Crystal, Symmetry, Case, Functional, Result
CoSn2, Fm-3m, "(001)-plane biaxial strain: +1%, cell clamped out of plane", SCAN+rVV10, "near-Fermi-level density of states (DOS, window half-width ≈ 0.2 eV) 0.562 states/eV per atom; average band velocity magnitude at E_F 5.832 10⁵ m/s; E_strained − E_unstrained 4.321 meV/atom; average in-plane stress (tensile positive) 2.407 GPa"
Cs2Li4Br5Cl, I-42m, -, GGA-PBEsol, v_t (polycrystal) 1.560 km s⁻¹; elastic-constant Debye temperature T_D 170.7 K
Li2TlSbO4, I-42m, -, GGA-PBEsol, formation energy per atom -1.5 eV per atom
GaAlBP3, P3m1, +1.5% (0001) biaxial strain, HSE06 hybrid DFT, calculated energy gap 1.8 eV